{"compound": "amorphous InGaZnO4 of low density (5.24 g/cm³)", "system": "O atom (bonded to 1 In, 1 Ga and 1 Zn; 3.20 Å from the defect) at interstitial H (charge +1; as a hydroxyl; nearest metals Zn at 2.7 Å, Zn at 2.7 Å, Zn at 2.7 Å, Zn at 3.5 Å and In at 3.8 Å)", "method": "HSE06 on r²SCAN geometries", "remark": "such values missed their lab check; a learned potential made the glass", "¹⁷O QCC (C_Q) [MHz]": 5.67}
{"compound": "amorphous In-Zn oxide (In:Zn = 1:2)", "system": "O atom (bonded to 2 In and 1 Zn; 3.52 Å from the defect) at interstitial H (charge -1; as a hydroxyl; nearest metals Zn at 2.5 Å, Zn at 2.5 Å, In at 2.5 Å, Zn at 2.6 Å and Zn at 2.8 Å)", "method": "LAK on r²SCAN geometries", "remark": "such values missed their lab check; a learned potential made the glass; metals trap two of the electrons, and in HSE06 such forms are almost never as stable as charge +1", "¹⁷O QCC (C_Q) [MHz]": 4.15}
{"compound": "amorphous Ga2O3", "system": "O atom (bonded to 3 Ga at 1.87 to 1.98 Å), defect-free, quenched sample 3", "method": "r²SCAN", "remark": "such values missed their lab check; a learned potential made the glass", "¹⁷O QCC (C_Q) [MHz]": 4.89, "asymmetry parameter η of the electric field gradient tensor": 0.55}
{"compound": "amorphous Ga-Zn-O with Ga:Zn = 1:1", "system": "O atom (bonded to 2 Ga and 1 Zn; 2.69 Å from the defect) at interstitial H (charge -1; as H on metal; nearest metals Ga at 1.6 Å, Ga at 2.2 Å, Ga at 3.0 Å, Zn at 3.1 Å and Zn at 3.3 Å)", "method": "HSE06 on r²SCAN geometries", "remark": "such values missed their lab check; a learned potential made the glass; usually not the lowest form at this charge", "¹⁷O QCC (C_Q) [MHz]": 5.29}